First-principles data

crystal  symmetry  case  functional  remark  result
monoclinic Al2O3 (100) on an orthorhombic Zn2SnO4 (011) [spinel (111)] substrate  -  -  r2SCAN+rVV10  -  ideal work of separation 1.47 J/m2; shortest distance across the interface 1.87 angstrom; interface dipole barrier 0.41 eV
monoclinic CuTbS2  No. 14  -  GW (G0W0@r2SCAN)  4f levels left out  computed minimum vertical gap between the valence and conduction bands 2.30 eV
rhombohedral In4Pt2Pd  No. 166  -  r²SCAN  -  principal EFG component V_zz at the Pt site -22.5 ×10²¹ V/m²; EFG asymmetry parameter η at the Pt site 0.00
monoclinic CuRhBa4  No. 10  -  r2SCAN+rVV10  -  bare plasma frequency ω_pl 1.98 eV; r.m.s. Fermi speed 3.46 ×10⁵ m/s; product of resistivity and mean free path 46.2 ×10⁻¹⁶ Ω m²; ω_p,min 1.71 eV; ħω_p (max) 2.12 eV; resistivity–mean free path product along the best axis 40.5 ×10⁻¹⁶ Ω m²
PbI2 on SbI3  -  -  r2SCAN+rVV10  -  interfacial dipole step ΔV -0.014 eV
monoclinic BiCa3Na2O6  No. 12  -  HSE06  -  computed electronic band gap 1.1 eV
orthorhombic BiLa6Se4  No. 63  -  r2SCAN+rVV10  -  average Bader volume per La atom 26.5 Å³; average Bader volume per Bi atom 46.6 Å³; average Bader volume per Se atom 32.5 Å³
monoclinic FeMgF5  No. 14  -  r2SCAN with spin–orbit coupling  -  μ_orb of Fe (spins ∥ b) 0.011 μB; Fe orbital moment for magnetization along [1 0 0.13] 0.011 μB
a-Te0.77Sb0.12In0.11  -  -  r²SCAN  -  static relative permittivity ε_r 29.880
orthorhombic VNa2Br2Cl2  No. 65  -  r2SCAN with spin–orbit coupling  -  magnetocrystalline anisotropy energy per unit volume 0.033 MJ/m³; magnetic anisotropy energy (MAE) 0.035 meV per magnetic atom
TaV2Co5  I4/mmm  -  r2SCAN with spin–orbit coupling  -  orbital moment of Ta for c-axis magnetisation 0.035 μB; m_orb(Ta) for M ∥ a 0.043 μB
YF3  P63/m  O on F's site, in the growth that favours it most  r2SCAN with HSE06 band edges  -  formation energy ΔE_f with the Fermi level at the center of the bandgap 0.93 eV
Y3Ni6Ga2  Im-3m  -  r²SCAN  -  interstitial electron count per f.u. 0.12
2-manganese tetraphosphide  -  -  HSE06 with spin–orbit coupling  -  intrinsic thermopower along the most conductive direction at 900 K -410 uV/K; 900 K undoped thermopower along the axis of second-highest σ -411 uV/K; intrinsic Seebeck coefficient along the least conductive principal axis at 900 K 425 uV/K
triclinic C7H9ClN4O4S  No. 2  -  r2SCAN+rVV10 shifted to the HSE06 gap  -  Abbe number (ν_d) 5.9
chalcopyrite MgGeSb2  -  -  r2SCAN with spin–orbit coupling  The undoped crystal's own electrons and holes change the coefficient by 10 μV/K or more up to 10¹⁸ per cm³ at 600 K and up to 10¹⁹ at 900 K, and the second set's often at heavier doping and lower temperature too. Those values hang on the gap, and on giving electrons and holes the same relaxation time. r2SCAN usually makes a gap too narrow. HSE06 gives these bands a gap of 0.87 eV  S_undoped(300 K) -21 uV/K